formula	space group	case	theory	energy in RPBE above the mixture of its competing phases [meV per atom]
Mg6AgZn3	P63mc, No. 186	compare: mixture	RPBE against the same mixture relaxed again	32
YTaPt2Sn2	I-42d, No. 122	compare: mixture	RPBE against the same mixture relaxed again	-43
SrMg3Cd2	P6/mmm	compare: mixture	RPBE against the same mixture relaxed again	4